1. alpha-tellurium dioxide, interstitial N (N$_{\mathrm{i}}$): DD-RSH-CAM (remark: this charge state isn't settled) N–O nearest-neighbour bond length for charge +3 1.21 angstrom, N–O nearest-neighbour bond length for charge 0 1.25 angstrom, N–Te nearest-neighbour bond length for charge -3 1.93 angstrom